Calculated properties

vdW-DF-cx predicts that TaNbFe in Imma has a formation energy per atom of 0.0 eV atom⁻¹.